When the Al-Al pair (AlGe–AlGe) in hexagonal germanium(IV) oxide (charge -1, spin 1/2, about C1 symmetry, nucleus: Ge with 4 O at 1.71 to 1.76 Å, 3.97 Å from the atom with the most spin) is calculated with HSE, the quadrupole coupling eQVzz/h of ⁷³Ge is 25.6 MHz, the field-gradient asymmetry η is 0.27, the net spin on the atom (in its Voronoi cell) is 0.000 electrons and the net d spin on the atom (in its PAW sphere) is 0.001 electrons.